Task: estimate the r2SCAN result for the (11-20) surface of Zr2CSn MAX phase [P63/mmc] (6.7 Å film) (remark: doubtful: it includes the strain energy of another functional's geometry).
Answer: E_surf 2.01 J/m²

Q: What does PBEsol give for the point defect Au_Ag in Lu2AgTl [#225] (with 25% gold)?
A: The DOS near E_F (about ±0.4 eV) is 0.719 states/eV per atom.

Task: estimate the r2SCAN result for a sheet of GeBiSbTe4 [R3m] (2 layers) (remark: doubtful).
Answer: EA 5.20 eV

Task: estimate the r2SCAN result for ZrTi3N4 [#65].
Answer: mean atomic volume 10.3 Å³ per atom

Task: estimate the TPSS result for the point defect C_i⁰ in Nb2SC MAX phase (relative to the pure elements, supercell of 32 atoms) (remark: doubtful: it includes the strain energy of another functional's geometry).
Answer: defect formation enthalpy ΔH_f 3.84 eV

Q: What does PBE give for the (100) surface plane of Ni2GeSi [#31] (10.1 Å slab)?
A: The DOS near E_F (about ±0.2 eV) is 0.381 states/eV per atom.

Task: estimate the PBE result for the (001) surface plane of CdIn2 [#12] (22.8 Å slab).
Answer: DOS near E_F (about ±0.2 eV) 0.434 states/eV per atom

Q: What does PET-OMAD-S (machine-learned potential) give for the (0001) surface plane of C40 tantalum disilicide (6.6 Å slab)?
A: The E_surf is 2.28 J/m².

Q: What does PBEsol give for Al2Cd [I4/mmm] (remark: doubtful: it includes the strain energy of another functional's geometry)?
A: The ΔH_f is 0.10 eV per atom.

Task: estimate the PBE result for the point defect V_Sn⁰ in a sheet of CdSnCl6 (32-atom simulation cell).
Answer: out-of-plane distance between the outermost atoms 2.996 Å, average outward displacement of the defect's nearest neighbors -0.278 Å and maximum change in position of a host atom 0.532 Å

Task: estimate the LDA result for HfSnS4 [#12] (remark: doubtful: it includes the strain energy of another functional's geometry).
Answer: ΔH_f -1.04 eV per atom

Task: estimate the PBEsol result for LiInTe2 (lithium indium ditelluride) [#156].
Answer: ΔH_f -0.51 eV per atom